Calculated properties

TaPtS₂Se₂ [P2/m, monoclinic]
functional: rev-vdW-DF2
calculated band gap: 0.00 eV

SrHOCl [P63mc], +0.75% biaxial strain in the (11-20) plane
functional: MACE-MPA-0 (machine-learned potential)
E_strain: 0.403 meV per atom
average in-plane normal stress (+ tensile, − compressive): 0.440 GPa

Mn₃Si [Pm3̄m, cubic], fixed Mn₃Ge cell
functional: r²SCAN
C12: 66.30 GPa
C44: 102.9 GPa
maximum spin magnetic moment on a single atom: 3.191 μ_B
VRH Poisson's ratio: 0.193
polycrystalline longitudinal sound velocity: 5.828 km/s
speed of sound (shear waves, polycrystal): 3.594 km/s
expt.: unstrained Mn3Si (Heusler type, Fm-3m): ordered moment = 0.2 μB (for Mn, Mn II site, approximate)

arsenopyrite-type IrN₂, biaxial ε∥ = -2.25%, (100) plane
functional: WC
calculated band gap: 0.36 eV

ordered Ta₁.₅Nb₀.₅WAg [Pmm2, orthorhombic], external pressure of 3 GPa
functional: HSE06
volume: 17.1 Å^3/atom

Zr₂Pt₃S₅Se₅ [P3m1, trigonal]
functional: HSE06+D3
volume: 21.8 Å^3/atom

Ni₂InCuSn₄ [P3̄m1, trigonal], fixed Ni₂PdCuSn₄ cell
functional: SevenNet-l3i5 (machine-learned potential)
bulk elastic modulus: 118 GPa

Au₂NiIn [I4/mmm, tetragonal]
functional: HSE06
Debye temperature derived from elastic moduli: 163.8 K